{"compound": "an O vacancy near the interface of HfO2 on Si(001)", "system": "3.8 Å into the amorphous HfO2 from interface 1, the upper (001) face of Si against HfO2, at a site bonded to 4 Hf", "method": "HSE06 hybrid DFT", "remark": "one site in one model; one charge is only metastable; not converged with the cell's size; a lower structure may be missing; this method missed its lab check; includes rebonding", "mass-weighted displacement ΔQ between the charge states (+2/0) [amu^½ Å]": 9.7}
{"compound": "2H-MoS2 (space group P63/mmc) with As replacing 2.08% of the S atoms (7.7×10²⁰ cm⁻³)", "system": "layered bulk crystal, periodic neutral dopants, pristine r2SCAN+rVV10 cell, no SOC", "method": "LAK on r²SCAN+rVV10 geometries", "remark": "not checked against measurements", "shift of the valence band edge on doping (aligned at the host's cores) [eV]": 0.083, "spectral weight kept by the valence band edge [%]": 96, "share of the valence band edge on As [%]": 2.1, "shift of the conduction band edge on doping (aligned at the host's cores) [eV]": 0.019, "spectral weight kept by the conduction band edge [%]": 97, "share of the conduction band edge on As [%]": 0.1}
{"compound": "H-terminated Si(100)-(2×1), one H per dimer atom", "system": "etch step (*Si)SiH3 + *Si-H → *Si-*Si + SiH4(g), where the two that stay were already bonded before the step (SiH4 leaving, with a neighbour's H; once the site has reacted with 2 H2), 1.18 nm² supercell", "method": "rev-vdW-DF2//r²SCAN+rVV10", "remark": "r2SCAN+rVV10 missed its lab check on barriers; a lower path may exist", "activation barrier [eV]": 1.89, "reverse barrier (from the adsorbed products) [eV]": 0.35}
{"compound": "amorphous Ta2O5 surface with an OH density of 4.7 nm⁻²", "system": "tricarbonyl(trimethylenemethane)ruthenium adsorbed on a full inhibitor layer of bis(dimethylamino)dimethylsilane (bound by SiMe2(NMe2)2 + H* → SiC4H12N* + C2H7N; 3.1 per nm²), 1.27 nm² periodic slab, gas held at 10 Pa", "method": "transition-state theory on HSE06-D3(BJ)//r²SCAN+rVV10", "remark": "not checked against measurements; one patch of a glass that a learned potential made; the slab has a lower form; with estimated vibrations", "log10 of the equilibrium fractional coverage by the intact molecule, ignoring reactions (250 °C)": -10.2}
{"compound": "a free-standing (101) film of 8 cation layers cut from monoclinic (P21/c) HfO2", "system": "with 2 H2O taken up on each face per 41 Å² cell", "method": "r²SCAN+rVV10", "remark": "not checked against measurements", "energy relative to the bulk monoclinic (P21/c) phase and free H2O at 0 K [meV per cation]": 150.4}
{"compound": "amorphous Al2O3 surface with an OH density of 7.2 nm⁻²", "system": "reaction O-H* + AlMe2(OiPr) → O-AlMe(OiPr)* + CH4 (AlMe2(OiPr) = isopropoxodimethylaluminium) at a full inhibitor layer of aniline (bound by aniline + OH* → C6H6N* + H2O; 4.5 per nm²), 1.11 nm² periodic slab, gas held at 10 Pa", "method": "transition-state theory on ωB97M-V//r²SCAN+rVV10", "remark": "not checked against measurements; one patch of a glass that a learned potential made; the slab has a lower form; with estimated vibrations", "log10 of the net rate per site in s⁻¹, ignoring competing reactions (150 °C)": -11.7, "log10 of the net rate per site in s⁻¹, ignoring competing reactions (250 °C)": -10.4, "log10 of the net rate per site in s⁻¹, ignoring competing reactions (350 °C)": -9.6}
{"compound": "gaseous ZrO(OH)2⁻", "system": "doublet, anion of: dihydroxooxozirconium", "method": "ωB97X-D3(BJ)", "zero-point energy [eV]": 0.748, "lowest harmonic wavenumber [cm-1]": 139, "highest harmonic wavenumber [cm-1]": 3950}
{"compound": "amorphous In-Ga-Zn-O (In:Ga:Zn = 3:1:1)", "system": "In atom (bonded to 6 O at 2.02 to 2.47 Å), defect-free quenched configuration #1", "method": "r2SCAN meta-GGA", "remark": "such values missed their lab check, which had only other elements; a learned potential made the glass", "quadrupole coupling C_Q of ¹¹⁵In [MHz]": -409, "field-gradient asymmetry η": 0.37}
{"compound": "amorphous Al2SiO5", "system": "one H2O molecule, at one cell's bottleneck, in a ring of 4 Al, 2 Si and 6 O atoms, centred 1.54 Å from the nearest atom of the undisturbed glass, closest contact H to O 1.48 Å, at the transition state", "method": "r²SCAN+rVV10", "remark": "a learned potential made the glass; bonds of the glass change; for the intact gas, which may also react with the glass; a lower path may be missing", "harmonic wavenumber of the guest with the glass held still (7th highest mode) [cm-1]": 530, "harmonic wavenumber of the guest with the glass held still (8th highest mode) [cm-1]": 380}
{"compound": "isolated Al adatom on Al(111) with 0.25 ML of Ge substituted into the surface layer", "method": "transition-state theory on PBEsol with r²SCAN+rVV10's prefactor", "remark": "not checked against measurements; the added element's arrangement is assumed; the prefactor is assumed, and may be tenfold off", "rate per path of exchange with a surface atom (25 °C) [s⁻¹]": 1.5e+08, "rate per path of exchange with a surface atom (100 °C) [s⁻¹]": 1.2e+09, "rate per path of exchange with a surface atom (250 °C) [s⁻¹]": 1.2e+10, "rate per path of exchange with a surface atom (400 °C) [s⁻¹]": 4.3e+10}
{"compound": "wurtzite aluminum nitride", "system": "tantalum-for-aluminum substitution, in the q = +2 charge state", "method": "DFT (PBEsol)", "distance from Ta to N (the 3 nearest N) [Å]": 1.94, "stretching force constant between Ta and N (the 3 nearest N) [eV/Å²]": 20.5, "distance from Ta to N (the 4th nearest N) [Å]": 1.95, "stretching force constant between Ta and N (the 4th nearest N) [eV/Å²]": 18.2}
{"compound": "α-cristobalite SiO2(101) with 4.9 single silanols per nm²", "system": "band of the O-H stretch of OH bonded to Si (one mode per cell) at the reacting site after the step Mo(CO)6 → Mo(CO)5* + CO, 1.6 nm² cell", "method": "DFT (PBEsol)", "remark": "not checked against measurements; the product may have lower forms", "infrared intensity (per cell, field normal to the surface) [km/mol]": 39}
{"compound": "hcp titanium", "system": "titanium vacancy adjacent to a substitutional molybdenum dopant, lowest-energy structure on the migration pathway", "method": "DFT (PBEsol)", "remark": "a rival form or path lies close; this method missed its lab check", "lowest principal value of the elastic dipole (positive if it expands the crystal) [eV]": -12.0, "middle principal value of the elastic dipole (positive if it expands the crystal) [eV]": -9.1, "highest principal value of the elastic dipole (positive if it expands the crystal) [eV]": 0.6}
{"compound": "Hf in place of one Si atom 3.0 Å below the Co/Si-terminated CoSi(100) surface", "method": "rev-vdW-DF2", "remark": "this method missed its lab check on pure metals; the clean slab may be magnetic", "substitution energy (Hf taken from solid Hf, Si returned to solid Si) [eV]": 0.87}
{"compound": "amorphous In-Ga-Zn oxide (In:Ga:Zn = 2:1:3)", "system": "O atom (bonded to 1 Ga and 2 Zn; to 1 Ga and 3 Zn without the defect; 1.47 Å from the defect) at interstitial H (charge +1; as a hydroxyl; nearest metals Zn at 2.3 Å, Zn at 2.3 Å, Zn at 2.7 Å, Zn at 2.7 Å and Ga at 2.8 Å)", "method": "HSE06 on r²SCAN geometries", "remark": "such values missed their lab check; a learned potential made the glass", "quadrupole coupling C_Q of ¹⁷O [MHz]": 4.44}
{"compound": "Al_Si substitutional defect at the Σ5 (310)[001] symmetric tilt GB in NiSi2 (fluorite)", "system": "one segregated atom for every 0.92 nm² of boundary", "method": "r2SCAN meta-GGA", "remark": "not checked against measurements; the fracture surfaces are metastable; the cut leaves faces that lie above the crystal's plain ones", "Rice-Wang change in the work of separation per solute atom (negative if embrittling) (solute at its most stable site on either fracture surface) [eV]": 0.27, "change in the work of separation per area (solute at its most stable site on either fracture surface) [J/m²]": 0.05, "free-surface segregation energy from a substitutional site in bulk NiSi2 (negative if bound) (solute at its most stable site on either fracture surface) [eV]": 0.30}
{"compound": "wurtzite zinc oxide", "system": "ruthenium-for-zinc substitution, +1 charge state, S = 5/2, near-C3v symmetry", "method": "DD-PBE0 on HSE06 geometries", "net spin on all the O atoms [electrons]": 1.14, "net spin on all the Ru atoms [electrons]": 3.77, "net spin on all the Zn atoms [electrons]": 0.09}
{"compound": "RuAl", "space_group": "Pm-3m", "system": "in biaxial tension in (110), equal strains in the plane, free along its normal", "method": "r2SCAN meta-GGA", "remark": "run without spin, though a magnetic state lies lower at the highest stress; past the first instability in r2SCAN", "in-plane normal stress (along [001], at the highest stress, positive in tension) [GPa]": 22.3, "in-plane normal stress (perpendicular to [001] in the plane, at the highest stress, positive in tension) [GPa]": 26.1, "shortest Ru-Al distance (among the unstrained crystal's neighbours, at the highest stress) [Å]": 2.54, "longest Ru-Al distance (among the unstrained crystal's neighbours, at the highest stress) [Å]": 2.87, "shortest Ru-Ru distance (among the unstrained crystal's neighbours, at the highest stress) [Å]": 3.03, "longest Ru-Ru distance (among the unstrained crystal's neighbours, at the highest stress) [Å]": 3.31}
{"compound": "bare Cu(111)", "system": "reaction MoCl5 → MoCl4* + Cl* at a full inhibitor layer of butanethiol (bound by BuSH → C4H9S* + ½ H2; 6.1 per nm²), less one molecule per cell,, 1.48 nm² cell", "method": "optB88-vdW//r²SCAN+rVV10", "remark": "not checked against measurements; includes a rearrangement of the surface; the inhibitors move aside, over an unknown barrier; the top may be a constrained point on the way into the layer", "transition-state energy (relative to the separated reactants) [eV]": -1.00, "shift of the transition-state energy by the inhibitor (inhibited less uninhibited surface, each at its best site) [eV]": 1.45}
{"compound": "Ge (Fd-3m) doped with 1.85 at.% substitutional N (8.1×10²⁰ cm⁻³)", "system": "neutral dopants arranged periodically, fixed undoped r2SCAN cell, without spin-orbit interaction, E_c evaluated at L", "method": "HSE06 on r²SCAN geometries", "remark": "not checked against measurements; its carriers are neither clearly free nor bound", "shift of the valence band edge on doping (aligned at the host's cores) [eV]": -0.065, "spectral weight kept by the valence band edge [%]": 93, "share of the valence band edge on N [%]": 1.5}
{"compound": "thermal ALD of cobalt films on Co(0001) from Co(CO)3(NO), with HCOOH as the second reactant", "system": "doses: 10 Pa for 2 s then 100 Pa for 10 s, with 5 s purges", "method": "a mean-field microkinetic model on RPBE//rev-vdW-DF2 (worse than guessing on published processes)", "remark": "this model missed its lab check; the model has no sink for the precursor's carbon, so any that stays limits growth; unlimited, CVD-like growth from an endless supply of gas", "net Co growth per cycle (400 °C) [atoms/nm²]": 58}
{"compound": "otherwise adsorbate-free β2(2×4) GaAs(001)", "system": "reaction PH2* → PH* + H* (decomposition of an adsorbed fragment; the group's H moves to a surface As atom that is three or more bonds from its site, and its P atom bonds to a surface Ga atom that is two bonds from its site) at a threefold atom at the trench's edge and the dimer atom that it bears (Ga-PH2 and As-H), 2.55 nm² supercell", "method": "r²SCAN+rVV10", "H-As distance at the transition state (a bond that the reaction forms) [Å]": 1.66, "P-Ga distance at the transition state (a bond that the reaction forms) [Å]": 2.47, "P-H distance at the transition state (a bond that the reaction breaks) [Å]": 1.95, "lower bound on the transition state's imaginary frequency [cm-1]": 512}
{"compound": "interstitial H in amorphous In-Ga oxide (In:Ga = 1:1)", "system": "180-atom sample no. 8", "method": "r2SCAN meta-GGA", "remark": "a learned potential made the glass; not checked against measurements", "mean energy over all O sites, relative to the most stable form found (charge +1) [eV]": 0.94, "standard deviation of the energy over all O sites (charge +1) [eV]": 0.37}
{"compound": "CNH2(a) → CNH(a) + H(a) on the Mo(321) facet", "method": "harmonic transition-state theory on RPBE//rev-vdW-DF2", "log10 of the forward rate constant in s⁻¹ (200 °C)": 5.2, "log10 of the forward rate constant in s⁻¹ (300 °C)": 6.7, "log10 of the forward rate constant in s⁻¹ (400 °C)": 7.8, "log10 of the backward rate constant in s⁻¹ (300 °C, per site at unit coverages)": -1.1}
{"compound": "clean NiSi(010) (Pnma setting, b the shortest axis)", "system": "surface Ni atom (bonded to 4 Si, and to C of the adsorbate; 0.1 Å above the adsorbate-free surface's top heavy atom) beside intact adsorbed Co(CO)3(NO), θ = 0.89 nm⁻²", "method": "r²SCAN+rVV10", "remark": "the thin slab distorts; the surface is metastable, as it has a lower form; partly dissociated, with a bond stretched by over 18%; a bond of the surface opens", "shortest bond length Ni-Si [Å]": 2.24, "longest bond length Ni-Si [Å]": 2.37, "bond length Ni-C (to the adsorbate) [Å]": 2.00}
{"compound": "Hf–Pb pair (neutral atoms, isolated)", "system": "lowest electronic state found, head-on collision, vs. center-of-mass energy", "method": "scalar-relativistic CCSD(T)", "remark": "not checked against measurements; lacks spin-orbit coupling, which matters here", "distance of closest approach (at 1 eV) [Å]": 2.114, "distance of closest approach (at 3 eV) [Å]": 2.016, "distance of closest approach (at 10 eV) [Å]": 1.823, "distance of closest approach (at 30 eV) [Å]": 1.583, "distance of closest approach (at 100 eV) [Å]": 1.287}
{"compound": "gaseous PbCl2", "system": "name: lead dichloride", "method": "ωB97M-V without VV10//ωB97X-D3(BJ)", "dipole moment [D]": 4.51}
{"compound": "the reaction WO2Cl2(g) + 5 SiH3CH3(g) → WSi2(s) + SiCl2(g) + 2 SiO(g) + 15/2 H2(g) + 5 CH3(g)", "method": "RPBE//rev-vdW-DF2", "remark": "this method missed its lab check, putting depositions too far uphill", "electronic reaction energy [eV]": 12.94, "reaction free energy with each gas at 1 bar (200 °C) [eV]": 6.26, "reaction free energy with each gas at 1 bar (300 °C) [eV]": 5.06, "reaction free energy with each gas at 1 bar (400 °C) [eV]": 3.85}
{"compound": "gaseous MnF2", "system": "name: manganese difluoride", "method": "ωB97M-V without VV10//ωB97X-D3(BJ)", "remark": "not checked against measurements", "mean static electronic polarizability [Å³]": 3.69}
{"compound": "Al/Rh-terminated RhAl(110) with adsorbed CH3CCH", "method": "r²SCAN+rVV10//rev-vdW-DF2", "remark": "the same calculation in rev-vdW-DF2 missed its lab check", "adsorption energy (negative if bound) [eV]": -2.59, "formation energy (against CH4(g) and H2(g)) [eV]": 2.72}
{"compound": "Pt3Bi2Se2", "space_group": "I213", "system": "at the r2SCAN equilibrium geometry", "method": "HSE06 + Boltzmann transport with a constant mean free path", "remark": "the same calculation in r2SCAN missed its lab check", "ordinary weak-field Hall coefficient at 295 K (negative if electron-like) [×10⁻¹⁰ m³/C]": 2.19}
{"compound": "aqueous SiH(SiH3)F-SiH3", "system": "before any attack on the bond shown by the dash", "method": "ωB97M-V/SMD//B3LYP-D4", "Si-Si Wiberg bond order (bond to the leaving group)": 0.97, "intrinsic atomic orbital charge on the central Si [e]": 0.74, "intrinsic atomic orbital charge on the leaving Si [e]": 0.37, "HOMO energy [eV]": -9.706, "LUMO energy (may be a diffuse state) [eV]": 0.716}